According to r²SCAN, Li2MnZrS4 (space group P2/m) has an electron occupation of the 3d subshell per manganese atom of 5.3, a VBM-referenced center of mass of the occupied Mn 3d partial DOS of -2.84 eV, an electron occupation of the 4d subshell per zirconium atom of 2.6, an electron occupation of the 3p subshell per sulfur atom of 5.0 and a VBM-referenced center of mass of the occupied S 3p partial DOS of -3.24 eV.